- Au2PtSnO4 in P-3m1: DFT (PBE) density of states within about 0.2 eV of the Fermi level 0.330 states/eV per atom
- PdPt3Ge2Si2 in Pm, under biaxial strain of +1.2% in the (001) plane: DFT-LDA density of states within about 0.2 eV of the Fermi level 0.259 states/eV per atom
- ZnGeN2 in P-6m2: RPBE+D3 density of states within about 0.2 eV of the Fermi level 0.392 states/eV per atom, mean Fermi velocity 3.371 10⁵ m/s
- CoCu2 in P-3m1: DFT (PBE) density of states within about 0.2 eV of the Fermi level 0.739 states/eV per atom, mean Fermi velocity 4.025 10⁵ m/s, spin polarisation near the Fermi level -53.57 %, largest spin moment on one atom 1.523 μB